Calculated properties

Formula  Symmetry  System  Theory  Result  measured
VNCl4  #2  substitutional O on the N site, sublattice concentration 1/6  LC-ωPBE  calculated largest energy gap near the Fermi level 7.958 eV; calculated energy gap between occupied and unoccupied states 7.958 eV; net magnetic moment of the simulation cell (spin only) 1 Bohr magnetons  -
WMo3S2Te6  Imm2  Bi substituting for Te (next to 3 Mo), 1 in 12  HSE06  calculated largest energy gap near the Fermi level 0.737 eV; calculated energy gap between occupied and unoccupied states 0.000 eV  -
Zn3Be2S3Se2  #160  neutral S vacancy (next to 1 Be and 3 Zn), 40-atom supercell  HSE06  calculated largest energy gap near the Fermi level 2.001 eV; calculated energy gap between occupied and unoccupied states 2.001 eV  -
B8PAs6Sb  Cm  -  HSE06  calculated largest energy gap near the Fermi level 1.539 eV; calculated energy gap between occupied and unoccupied states 1.539 eV  -
LiH3O2  #12  -  HSE03  calculated largest energy gap near the Fermi level 6.545 eV; calculated energy gap between occupied and unoccupied states 6.545 eV  -
In3GaPSb3  P1  Si substituting for P, 1 in 4  HSE06  calculated largest energy gap near the Fermi level 0.435 eV; calculated energy gap between occupied and unoccupied states 0.000 eV  -
orthorhombic perovskite ZrSrO3  #62  substitutional P on the O site (site 2 of 2), sublattice concentration 1/24  PBEsol  calculated largest energy gap near the Fermi level 1.655 eV; calculated energy gap between occupied and unoccupied states 0.407 eV  -
KTaO3  C2/c  -  HSE06  calculated largest energy gap near the Fermi level 5.034 eV; calculated energy gap between occupied and unoccupied states 5.034 eV  KTaO3 (perovskite): band gap = 3.5 eV (indirect)
KCrSeTe  R3m  neutral H interstitial, 28-atom cell  LDA  calculated largest energy gap near the Fermi level 0.382 eV; calculated energy gap between occupied and unoccupied states 0.382 eV  -
BaCaC2O6  P21/m  -  TASK  calculated largest energy gap near the Fermi level 6.391 eV; calculated energy gap between occupied and unoccupied states 6.391 eV  -
TiSnS4  P2221  neutral Ti vacancy, 24-atom cell  GW (G0W0 from r2SCAN)  calculated largest energy gap near the Fermi level 1.404 eV; calculated energy gap between occupied and unoccupied states 1.404 eV  -
kesterite SnZnCu2S4  -  -  DD-r2SCANH  calculated largest energy gap near the Fermi level 1.196 eV; calculated energy gap between occupied and unoccupied states 1.196 eV  -